Computed values

Crystal; Space group; Case; Method; Result
rhombohedral C6H18Cr2N12; R-3, rhombohedral; P = 2 GPa; DD-RSH-CAM; highest spin moment of any atom 3.028 Bohr magnetons
rhombohedral CrInF6; R-3, rhombohedral; -; WC; "highest spin moment of any atom 2.695 Bohr magnetons; magnetocrystalline anisotropy energy (positive for an easy axis) -0.003 meV/atom; volumetric magnetocrystalline anisotropy K_mc (positive for easy axis, negative for easy plane) -0.038 MJ/m³; m_L (most magnetic element) -0.046 Bohr magnetons"
trigonal BaDyO6I; P312, trigonal; -; DFT-HSE06; highest spin moment of any atom 4.911 Bohr magnetons
cubic RbKMnF6; F-43m, cubic; tetrahedral spin order; DFT-PBEsol; "highest spin moment of any atom 2.699 Bohr magnetons; ΔE vs. the calculation with initially parallel spins -0.861 meV per Mn atom"